Computed values

1. alpha-quartz germanium dioxide (P3121, no. 152), hafnium replacing germanium complexed with a hydrogen interstitial defect (Hf_Ge–H_i), charge +1, C1 symmetry, atom: the defect's H, with 1 O as neighbours: r2SCAN Einstein frequency along the stiffest axis (all other atoms fixed) 2762 cm⁻¹, Einstein wavenumber along the intermediate principal axis (all other atoms fixed) 1216 cm⁻¹, ν̃_E (softest axis, all other atoms fixed) 868 cm⁻¹
2. bixbyite scandium oxide, oxygen monovacancy complexed with a hydrogen interstitial defect (V_O–H_i), charge +1, C1 symmetry, atom: the defect's H, with 4 Sc and 4 O as neighbours: r2SCAN (remark: the H fills the vacancy) Einstein frequency along the stiffest axis (all other atoms fixed) 1140 cm⁻¹, Einstein wavenumber along the intermediate principal axis (all other atoms fixed) 943 cm⁻¹, ν̃_E (softest axis, all other atoms fixed) 853 cm⁻¹
3. ferroelectric orthorhombic hafnium oxide, silicon replacing hafnium complexed with an oxygen monovacancy (SiHf–VO), charge 0, at a 3-fold site of O, C1 symmetry, atom: the defect's Si, with 3 O as neighbours: r2SCAN Einstein frequency along the stiffest axis (all other atoms fixed) 453 cm⁻¹, Einstein wavenumber along the intermediate principal axis (all other atoms fixed) 388 cm⁻¹, ν̃_E (softest axis, all other atoms fixed) 305 cm⁻¹